Simulation summary

Crystal & Case & Theory & Remark & Transition-state energy referenced to the reactants at infinite separation [eV] & ΔE‡ (from the adsorbed state) [eV] & Reaction energy from the separated reactants to the adsorbed products [eV] & Reaction energy including product desorption, relative to the separated reactants [eV] \\
\hline
amorphous SiO2 with 4.1 OH per nm² & reaction O-H* + Ru(EtCp)2 → O-Ru(EtCp)* + EtCpH (Ru(EtCp)2 = bis(ethylcyclopentadienyl)ruthenium) at a full inhibitor layer of acetic acid (bound by AcOH + OH* → C2H3O2* + H2O; 3.4 per nm²), less one molecule per cell,, 1.45 nm² cell & r2SCAN+rVV10 & not checked against measurements; one patch of a glass that a learned potential made; the slab has a lower form & 1.22 & 1.97 & 0.47 & 1.79 \\